First-principles data

| Crystal | Symmetry | Theory | Result |
|---|---|---|---|
| YPd2Cu3 | P6/mmm, #191 | r2SCAN | imaginary dielectric function ε2 (interband only) at 0.5 eV 148; imaginary dielectric function ε2 (interband only) at 0.75 eV 73; imaginary dielectric function ε2 (interband only) at 1 eV 32; imaginary dielectric function ε2 (interband only) at 1.25 eV 19; imaginary dielectric function ε2 (interband only) at 1.5 eV 14; imaginary dielectric function ε2 (interband only) at 2 eV 14 |
| La4In | I4/m, #87 | r2SCAN | imaginary dielectric function ε2 (interband only) at 0.5 eV 85; imaginary dielectric function ε2 (interband only) at 0.75 eV 69; imaginary dielectric function ε2 (interband only) at 1 eV 55; imaginary dielectric function ε2 (interband only) at 1.25 eV 45; imaginary dielectric function ε2 (interband only) at 1.5 eV 39; imaginary dielectric function ε2 (interband only) at 2 eV 24 |
| SrLaAg2 | Fm-3m | r2SCAN | imaginary dielectric function ε2 (interband only) at 0.5 eV 84; imaginary dielectric function ε2 (interband only) at 0.75 eV 35; imaginary dielectric function ε2 (interband only) at 1 eV 15; imaginary dielectric function ε2 (interband only) at 1.25 eV 10; imaginary dielectric function ε2 (interband only) at 1.5 eV 7.1; imaginary dielectric function ε2 (interband only) at 2 eV 11 |
| Ba2PtO4 | I4/mmm, #139 | r2SCAN | imaginary dielectric function ε2 (interband only) at 3 eV 0.92; imaginary dielectric function ε2 (interband only) at 5 eV 3.6 |
| Sc6FeCo | I4/mmm | r2SCAN | imaginary dielectric function ε2 (interband only) at 3 eV 13; imaginary dielectric function ε2 (interband only) at 5 eV 6.0 |
| Ti2AlC MAX phase | P63/mmc | r2SCAN | imaginary dielectric function ε2 (interband only) at 0.5 eV 25; imaginary dielectric function ε2 (interband only) at 0.75 eV 27; imaginary dielectric function ε2 (interband only) at 1 eV 23; imaginary dielectric function ε2 (interband only) at 1.25 eV 22; imaginary dielectric function ε2 (interband only) at 1.5 eV 17; imaginary dielectric function ε2 (interband only) at 2 eV 15 |
| Mg4NiGa | I4/mcm, #140 | r2SCAN | imaginary dielectric function ε2 (interband only) at 0.5 eV 54; imaginary dielectric function ε2 (interband only) at 0.75 eV 59; imaginary dielectric function ε2 (interband only) at 1 eV 45; imaginary dielectric function ε2 (interband only) at 1.25 eV 30; imaginary dielectric function ε2 (interband only) at 1.5 eV 26; imaginary dielectric function ε2 (interband only) at 2 eV 15 |
| Y6TeS12 | R-3, #148 | r2SCAN | imaginary dielectric function ε2 (interband only) at 0.5 eV 3.1; imaginary dielectric function ε2 (interband only) at 0.75 eV 2.9; imaginary dielectric function ε2 (interband only) at 1 eV 5.3; imaginary dielectric function ε2 (interband only) at 1.25 eV 8.0; imaginary dielectric function ε2 (interband only) at 1.5 eV 6.8; imaginary dielectric function ε2 (interband only) at 2 eV 2.5 |
| TaMnAl2 | P4mm, #99 | r2SCAN | imaginary dielectric function ε2 (interband only) at 3 eV 29; imaginary dielectric function ε2 (interband only) at 5 eV 13 |
| CaRh6Sn3Si | P-6m2, #187 | r2SCAN | imaginary dielectric function ε2 (interband only) at 0.5 eV 58; imaginary dielectric function ε2 (interband only) at 0.75 eV 45; imaginary dielectric function ε2 (interband only) at 1 eV 33; imaginary dielectric function ε2 (interband only) at 1.25 eV 30; imaginary dielectric function ε2 (interband only) at 1.5 eV 24; imaginary dielectric function ε2 (interband only) at 2 eV 18 |
| MgHfIrZn | F-43m, #216 | r2SCAN | imaginary dielectric function ε2 (interband only) at 0.5 eV 29; imaginary dielectric function ε2 (interband only) at 0.75 eV 18; imaginary dielectric function ε2 (interband only) at 1 eV 29; imaginary dielectric function ε2 (interband only) at 1.25 eV 21; imaginary dielectric function ε2 (interband only) at 1.5 eV 20; imaginary dielectric function ε2 (interband only) at 2 eV 8.7 |
| Ca2Rh3AuSn4 | P-4m2, #115 | r2SCAN | imaginary dielectric function ε2 (interband only) at 3 eV 6.6; imaginary dielectric function ε2 (interband only) at 5 eV 6.1 |